* BaCa₂O₃ (P3̄m1): GW (G₀W₀@r2SCAN) calculated least direct gap 4.80 eV, quasiparticle weight at valence top 0.76, quasiparticle weight at conduction bottom 0.84, calculated band gap with spin-orbit coupling 4.57 eV, calculated least direct gap with spin-orbit coupling 4.78 eV
* BaSrMgSbP (Cmc21): GW (G₀W₀@r2SCAN) calculated least direct gap 1.73 eV, quasiparticle weight at valence top 0.76, quasiparticle weight at conduction bottom 0.78, calculated band gap with spin-orbit coupling 1.51 eV, calculated least direct gap with spin-orbit coupling 1.65 eV